DFT results

compound & space group & case & functional & result \\
\hline
Zn$_2$GeS$_4$ & I$\bar{4}$ & partner: Ag(001) & r2SCAN+rVV10 & interfacial adhesion work W$_{adh}$ with Ag(001) at the r²SCAN+rVV10 level 0.97 J/m^2; adhesion-to-cohesion ratio for contact with silver (001) at the r²SCAN-rVV10 level 0.38; interfacial energy γ with the silver (001) surface calculated using r2SCAN+rVV10 1.05 J/m^2 \\
YIn(BO3)2 & R-3 & - & r2SCAN+rVV10 & interfacial adhesion work W$_{adh}$ with Ag(001) at the r²SCAN+rVV10 level 0.74 J/m^2; interfacial energy γ with the silver (001) surface calculated using r2SCAN+rVV10 1.62 J/m^2; adhesion-to-cohesion ratio for contact with silver (001) at the r²SCAN-rVV10 level 0.29 \\
strontium orthoarsenate & R$\bar{3}$m & - & r2SCAN+rVV10 & interfacial adhesion work W$_{adh}$ with Ag(001) at the r²SCAN+rVV10 level 0.52 J/m^2; interfacial energy γ with the silver (001) surface calculated using r2SCAN+rVV10 1.62 J/m^2; adhesion-to-cohesion ratio for contact with silver (001) at the r²SCAN-rVV10 level 0.20 \\
BT2 & C2 & - & r2SCAN+rVV10 & interfacial adhesion work W$_{adh}$ with Ag(001) at the r²SCAN+rVV10 level 0.56 J/m^2; interfacial energy γ with the silver (001) surface calculated using r2SCAN+rVV10 1.92 J/m^2; adhesion-to-cohesion ratio for contact with silver (001) at the r²SCAN-rVV10 level 0.22 \\
La3AlO6 & Cmc21 & partner: Ag(001), face: (1 1 0) & r2SCAN+rVV10 & interfacial adhesion work W$_{adh}$ with Ag(001) at the r²SCAN+rVV10 level 0.75 J/m^2; adhesion-to-cohesion ratio for contact with silver (001) at the r²SCAN-rVV10 level 0.29; interfacial energy γ with the silver (001) surface calculated using r2SCAN+rVV10 1.59 J/m^2 \\
Ba4Te2I3 & Immm & partner: Ag(001) & r2SCAN+rVV10 & interfacial adhesion work W$_{adh}$ with Ag(001) at the r²SCAN+rVV10 level 1.06 J/m^2; adhesion-to-cohesion ratio for contact with silver (001) at the r²SCAN-rVV10 level 0.41 \\
alumotantite (aluminium tantalate) & - & - & r2SCAN+rVV10 & interfacial adhesion work W$_{adh}$ with Ag(001) at the r²SCAN+rVV10 level 0.78 J/m^2; interfacial energy γ with the silver (001) surface calculated using r2SCAN+rVV10 2.13 J/m^2; adhesion-to-cohesion ratio for contact with silver (001) at the r²SCAN-rVV10 level 0.30 \\
lanthanum oxyselenide & P$\bar{3}$m1 & partner: Ag(001), face: (1 1 0) & r2SCAN+rVV10 & interfacial adhesion work W$_{adh}$ with Ag(001) at the r²SCAN+rVV10 level 0.91 J/m^2 \\